{"compound": "alpha-O", "space_group": "C2/m", "system": "started as C2/m", "method": "rVV10", "shortest distance from O to another atom [Å]": 1.227}